Simulation summary

When Sr2CoNbO6 [Fm-3m] is calculated with r²SCAN, the volume is 12 Å³/atom.

We ran r²SCAN on SnAuLa [P6_3mc, hexagonal] and found that its energy of formation is -0.9 eV/atom.

When MnS (Fm-3m) is measured, the density is 4.054 g/cm³ (alabandite, cubic, 298 K). We ran HSE on alabandite (MnS) and found that its calculated least direct gap is 3.53 eV and its density is 4.10 g/cm³.

When GaInSe2 [R3m, rhombohedral] is calculated with r²SCAN, the electronic permittivity by r2SCAN is 7.19.